Computed values

- CoBr₂ + O⁻ channel of DEA to gaseous CoOBr₂: CCSD(T)//ωB97X-D3(BJ) (remark: not checked against measurements; some of this molecule's thresholds have a large triples correction) thermochemical threshold at 0 K 0.71 eV
- the gas-phase reaction In(OEt)3 + H2S → In(OEt)2(SH) + EtOH: ωB97M(2)//PBE0-D3(BJ) (remark: not checked against measurements; the reactants first form a complex; the barrier from the reactants' complex may be much higher) enthalpy of activation at 298 K (one step, relative to separated reactants) -41.4 kJ mol⁻¹
- first intermediate in the aqueous oxidation of the Si-Sn bond of SiF3-SnH3 (a cluster model of SiGeSn) by HO2⁻, 3 further explicit waters, etchant at 1 mol/L, multistep oxidation; at this point: adduct: ωB97M-V/SMD//B3LYP-D4 Si-Sn Wiberg bond order (bond to the leaving group) 0.86, IAO net charge q(Si) of the central atom 1.59 e, q_IAO(leaving Sn) 0.39 e, Si-O WBO (newly formed bond) 0.72
- α-cristobalite SiO2(101) with 4.9 single silanols per nm², band of the Mo-O stretch of O bonded to Mo and Si (mixed with the Si-O stretch of O bonded to Mo and Si; one mode per cell) at the reacting site before the step O-MoCl4* + H2O + H2O → O-MoCl3(OH)* + HCl + H2O (earlier: MoCl5 binds at O-H and loses Cl as HCl), 1.6 nm² cell: DFT (PBEsol) (remark: not checked against measurements) IR intensity per cell from the dynamic dipole normal to the surface 380 km/mol
- AlClI₃(ads) → AlClI₂(ads) + I(ads) on Al-terminated γ-TiAl(110): optB88-vdW//rev-vdW-DF2 (remark: the same calculation in rev-vdW-DF2 missed its lab check; a bond is so stretched that an adsorbate may be little more than its pieces; only an estimate, as no saddle converged) energy barrier for the surface reaction from the adsorbed initial state 0.02 eV
- anatase TiO2 (I41/amd), Fe on Ti's site, charge -2, spin 2, about D2d symmetry, nucleus: Ti with 6 O at 1.87 to 2.02 Å, 3.02 Å from the atom with the most spin, mean of 4 alike: HSE06 hybrid DFT (remark: hardly checked against measurements for such a metal) ⁴⁷Ti principal hyperfine coupling constant (smallest in magnitude) -0.16 MHz, ⁴⁷Ti hyperfine matrix eigenvalue with the second-largest absolute value -0.20 MHz, ⁴⁷Ti hyperfine matrix eigenvalue with the largest absolute value -0.78 MHz, core-polarization contribution to the ⁴⁷Ti isotropic hyperfine coupling -0.02 MHz
- diamond cubic elemental silicon (Fd-3m, #227), Gaᵢ migration, path: the lowest for long-range travel, charge +1: HSE06 hybrid DFT E_mig 1.37 eV
- OH-terminated α-Al₂O₃(0001) with a bridging OH density of 15.3 nm⁻², ordered monolayer of the silanetriol C11H26O3Si (O-H* + R-Si(OH)3 → O-Si(OH)2R* + H2O, R = undecyl), 3.41 molecules per square nanometre, with 2 in the computational cell: BEEF-vdW on rev-vdW-DF2 geometries (remark: not checked against measurements; the silanes aren't cross-linked) grafting energy per molecule from the vapour onto the ungrafted surface (favourable when negative) -0.68 eV